CrNi₅(10-10) surface [P-62m], t_film = 11.0 Å
functional: DFT (PBEsol)
γ_surf: 2.83 J m-2

URh₂Ge₂(100) surface [P4/nmm], t_film = 4.1 Å
functional: rVV10
remark: not the ground state; doubtful: it includes the strain energy of another functional's geometry
γ_surf: 1.31 J m-2

NH₄At(110) surface [P-43m], t_film = 6.2 Å
functional: DFT (PBEsol)
γ_surf: 0.14 J m-2

Ti5WCo4 [P4/mmm], (110) surface, 8.5 Å film
functional: DFT (PBEsol)
γ_surf: 2.25 J m-2

HgP₂(100) surface [P4₃2₁2], t_film = 7.9 Å
functional: r2SCAN meta-GGA
remark: doubtful: it includes the strain energy of another functional's geometry
γ_surf: 0.70 J m-2

CrFe3Sb4 [P-3m1], (10-10) surface, 3.4 Å film
functional: PBEsol+SOC
γ_surf: 1.17 J m-2

Mn₂CrCGe(100) surface [I4/mcm], t_film = 10.4 Å
functional: HSE03
remark: doubtful: it includes the strain energy of another functional's geometry
γ_surf: 1.15 J m-2

YRh₂Sn(100) surface [I4/mmm], t_film = 11.1 Å
functional: HSE06 hybrid DFT
remark: doubtful: it includes the strain energy of another functional's geometry
γ_surf: 1.26 J m-2